Simulation summary

rock-salt EuTe (Fm-3m) by vdW-DF2 => calculated band gap 0.00 eV [expt.: optical gap 2.0 eV (300 K, absorption edge, Eu 4f to 5d)]
BaAl4Se7 (Pc) by DFT (PBEsol) => calculated band gap 2.47 eV
Cs2CdSn3Se8 (P212121), on the r2SCAN+rVV10 structure by PBE0 => calculated band gap 2.67 eV [expt.: band gap 2.16 eV (orthorhombic)]
α-titanium by r2SCAN meta-GGA => elastic constant C33 198 GPa, elastic constant C44 52.2 GPa, elastic constant C66 51.4 GPa [expt.: C33 180.7 GPa (α, hexagonal close-packed, single crystal, 298 K, adiabatic), C44 46.7 GPa (hcp, single crystal, 298 K), C66 35.2 GPa (hexagonal, single crystal, 298 K)]